DFT results

GGA-PBEsol gives Y2O3 in R-3c (remark: doubtful) a hole effective mass (harmonic mean over directions) of 1.758 m₀.

r²SCAN gives LaScAl2O6 in Fm-3m a hole effective mass (harmonic mean over directions) of 0.735 m₀.

GGA-PBEsol gives rhombohedral caesium germanium iodide (under biaxial strain of -1% in the (11-20) plane) a hole effective mass (harmonic mean over directions) of 0.138 m₀, an E_strain of 0.706 meV per atom and an average in-plane stress (tensile positive) of -0.278 GPa.

PBEsol+D3(BJ) predicts that Al3B5N8 in Cm (under uniaxial strain of -1% in the [100] direction) has a hole effective mass (harmonic mean over directions) of 0.721 m₀.

r2SCAN+rVV10 predicts that SrSnS3 in P6_3mc has a hole effective mass (harmonic mean over directions) of 0.647 m₀.

SCAN gives SrZrCO in P3m1 (remark: doubtful) a hole effective mass (harmonic mean over directions) of 1.658 m₀.

GGA-PBE predicts that ScVCl8 in P2 (remark: doubtful) has a hole effective mass (harmonic mean over directions) of 1.996 m₀.

PBE+D3 predicts that ordered GaSe0.625S0.375 in P3m1 has a hole effective mass (harmonic mean over directions) of 0.344 m₀.